Calculated properties

When ordered MnIn0.5Ga0.5 (space group P4/mmm) (lattice parameters set to Ti2InGa values) is calculated with r2SCAN+SOC, the D(E) averaged from about 0.2 eV below to about 0.2 eV above EF is 0.681 states/eV per atom, the largest local magnetic moment (spin contribution) is 3.820 Bohr magnetons and the maximum absolute site-resolved orbital moment m_orb is 0.008 Bohr magnetons.
We ran BEEF-vdW on half-Heusler MgCuSb (space group F-43m) and found that its D(E) averaged from about 0.2 eV below to about 0.2 eV above EF is 0.159 states/eV per atom.
We ran HSE06 on Mo1 Pt3 (space group Pmmm) and found that its D(E) averaged from about 0.2 eV below to about 0.2 eV above EF is 0.543 states/eV per atom and its mean magnitude of the group velocity on the Fermi surface is 6.869 10⁵ m/s.
We ran LDA on Ge1 Sc1 Se3 (space group Cmc21) (ε_biax = -0.5% in the (010) plane) and found that its D(E) averaged from about 0.2 eV below to about 0.2 eV above EF is 0.285 states/eV per atom.